Calculated properties

Q: What does HSE06 ΔSCF on r2SCAN+rVV10 geometries give for an Al atom (in C2H6Al; bonded to 2 C, and to 2 O of the surface) of the adsorbed product of the step O-H* + AlMe3 → O-AlMe2* + CH4 on hydroxylated (0001) surface of α-Al2O3 with a bridging OH density of 15.3 nm⁻² (coverage = 0.73/nm2) (remark: its lab check passed, but had no case like this; the product may have lower forms)?
A: The Al 2p3/2 chemical shift referenced to the substrate's own Al 2p3/2 line is -0.63 eV.